Calculated properties

Calculations on Sr4Ti4N7 [P-42m] with r2SCAN meta-GGA yield a density of 4.55 g/cm^3, a formation energy ΔE_cp relative to the most competing phases of 70 meV atom⁻¹, an atomisation energy per atom of 5.44 eV per atom and a DOS at E_F of 0.12 per eV per atom.